Simulation summary

We ran r²SCAN on tetragonal Al3CuNi2 in P4/mmm and found that its worst-axis ρ0λ is 12.3 ×10⁻¹⁶ Ω m².
When BaAuGa2 in R-3m is calculated with r²SCAN, the width of the hyperbolic region is 0.00 eV and the mean imaginary part of the interband dielectric function from 800 to 2500 nm is 27.
When Ba2PmAg5S6 in C2/m is calculated with r²SCAN, the electron density-of-states effective mass is 0.71 m0, the effective conduction band density of states (300 K) is 1.5e+19 cm⁻³, the energy distance from the lowest conduction band to the next is 0.74 eV, the hole effective mass mh* is 1.1 m0, the density of states effective mass of holes is 1.1 m0 and the effective DOS Nv (T = 300 K) is 3e+19 cm⁻³.
When Rb2CoMnSe4 in Fddd is calculated with r2SCAN+rVV10, the electron spin polarisation at εF is -100 %.
When orthorhombic InNi2As in Pbcm is calculated with r²SCAN, the DOS at the Fermi level is 0.55 per eV per atom.
We ran r²SCAN on monoclinic InAu3Ag in P2_1/m and found that its average Bader volume of Ag is 16.1 Å^3, its average Bader volume of Au is 19.7 Å^3 and its average Bader volume of In is 16.1 Å^3.
We ran r2SCAN+U on Bi2ZnMnO6 in R3 and found that its energy above the convex hull is 27 meV/atom, its density is 8.70 g/cm3 and its formation energy with SOC is -1.484 eV/atom.
When ScPd5Pt6 in Immm is calculated with r²SCAN (remark: metallic, and in good metals electrons carry most of the heat), the B/G is 3.10, the longitudinal speed of sound is 4.42 km/s, the transverse sound velocity is 2.10 km/s, the average acoustic velocity is 2.36 km/s, the θD is 283 K and the minimum lattice thermal conductivity is 0.78 W/mK.